Tc (Fm-3m), (001) surface, 3.9 Å film | MACE-MPA-0 (machine-learned potential) | surface energy: 2.67 J/m²
orthorhombic yttrium scandium nitride YSc<sub>2</sub>N<sub>3</sub> (Immm), (010) surface, 7.0-Å-thick slab | PET-MAD-S 1.6 (machine-learned potential) | surface energy: 1.27 J/m²
tetragonal calcium beryllium germanide CaBe<sub>2</sub>Ge<sub>2</sub> (P4/nmm), (100) surface, 4.0-Å-thick slab | MACE-MPA-0 (machine-learned potential) | surface energy: 0.82 J/m²
trigonal sodium palladium carbide Na<sub>2</sub>PdC<sub>2</sub> (P-3m1), (11-20) surface, 4.5-Å-thick slab | DFT (r2SCAN) | surface energy: 0.47 J/m²